DFT results

Crystal & Space group & System & Method & Remark & Result & expt. \\
\hline
platinum telluride PtTe$_2$ & P-3m1, no. 164 & - & optB86b-vdW & - & magnetic moment per atom 0.00 μB per atom & - \\
intermetallic Ta$_{24}$W$_7$Fe & Fmmm, no. 69 & - & DFT (r2SCAN) & the magnetic order is undecided & magnetic moment per atom 0.01 μB per atom & - \\
calcium aluminum sulfide CaAl$_4$S$_7$ & Pmn2$_1$, no. 31 & (010)-oriented surface & DFT (r2SCAN) & - & surface formation energy 0.54 J/m^2 & - \\
palladium silver sulfide PdAg$_2$S & Cmcm, no. 63 & - & DFT (r2SCAN) & - & magnetic moment per atom 0.00 μB per atom & - \\
intermetallic Y$_3$Ni$_2$In$_3$ & P-62m, no. 189 & (10-10)-oriented surface, treated as non-magnetic & DFT (r2SCAN) & - & vacuum work function 3.83 eV & - \\
intermetallic La$_5$Cu$_6$ & Cmmm, no. 65 & - & r²SCAN, for its lowest face & - & E$_{surf}$ 0.64 J/m^2; work function 2.69 eV & - \\
orthorhombic Mo$_2$NiB$_2$ & - & (011)-oriented surface, treated as non-magnetic & DFT-PBEsol & - & vacuum work function 4.67 eV & - \\
Ti2VO4 & Fdd2 & - & r²SCAN+U & - & formation energy of a surface O vacancy 6.08 eV & - \\
hafnium zirconium oxide Hf$_2$Zr$_2$O & P4/mmm, no. 123 & (100)-oriented surface & DFT (r2SCAN) & on the HfZr side of (100), next to Hf and Zr & r2SCAN E$_{act}$ for N$_2$_ads dissociation 0.63 eV; E$_{FS}$(N$_2$ dissociation, adjacent fragments, r²SCAN) -8.17 eV & - \\
spinel Co$_2$GeO$_4$ & - & - & hybrid DFT (HSE06) & - & formation energy per atom -1.63 eV atom⁻¹ & - \\
LaMg2ZnP3 & P63/mmc & (10-10) surface & the study of adsorption in HSE06 (starting from r²SCAN's structures) & - & E$_{ads}$ of CO (HSE06) -0.31 eV & - \\
weberite Sr$_2$Sb$_2$O$_7$ & - & - & DFT (r2SCAN) & - & calculated lowest direct bandgap 2.62 eV & - \\
TeSe & P1, no. 1 & sulfur interstitial & the study of a defect (r²SCAN+rVV10, against HSE06's band edges) & - & defect formation energy for a midgap Fermi level, minimized over the allowed atomic chemical potentials 1.24 eV; interstitial formation energy at mid-gap (elemental reference) 1.24 eV & - \\
lead zirconium titanium oxide Pb$_3$ZrTi$_2$O$_9$ & Pmm2, no. 25 & - & the study of doping limits (r²SCAN, against HSE06's band edges) & - & p-type doping limit relative to the valence band maximum 0.74 eV & - \\
Rb2Pb4O7 & P-1 & - & DFT (r2SCAN) & - & volume 19.2 Å³ per atom & - \\
K3Ca2SbO6 & C2/m & - & hybrid DFT (HSE06) & - & calculated E$_g$ 4.60 eV & - \\
Sb$_5$Se$_8$ & F-43m, no. 216 & (331)-oriented surface & r²SCAN+rVV10 & perhaps lowered by a distortion & surface formation energy 0.23 J/m^2 & - \\
magnesium molybdenum oxide Mg$_3$MoO$_6$ & R3, no. 146 & - & a search for surface states (r²SCAN) & a learned potential puts a cut that couldn't be used 0.43 J/m² lower & calculated in-gap extent of unoccupied surface states below the bulk CBM 0.00 eV; calculated extent of occupied surface states into the band gap 1.31 eV; calculated total extent of surface states into the band gap 1.31 eV & - \\
CO$_2$ & Cmce, no. 64 & - & r²SCAN+rVV10 & - & ρ 1.81 g/cm^3; energy above the convex hull of competing phases 9 meV/atom; cohesive energy 5.84 eV atom⁻¹ & CO2 (solid, Pa-3): density = 1.53 g/cm³ (solid) \\
barium gallium tin oxide Ba$_7$Ga$_{32}$SnO$_{56}$ & C2, no. 5 & - & hybrid DFT (HSE06) & - & calculated E$_g$ 3.64 eV & - \\
manganese scandium oxide Mn$_2$ScO$_4$ & Imma, no. 74 & - & DFT (r2SCAN) & - & magnetic moment per atom 0.00 μB per atom & - \\
intermetallic CaPdBi & Pnma, no. 62 & (201)-oriented surface & r²SCAN+rVV10 & - & vacuum work function 3.51 eV & - \\
strontium copper hafnium oxide SrCuHf$_7$O$_{16}$ & P1, no. 1 & - & PBE0 & - & volume 12.5 Å³ per atom & - \\
Mn4Fe3Al & Immm & - & DFT (r2SCAN) & - & compression modulus 111 GPa & - \\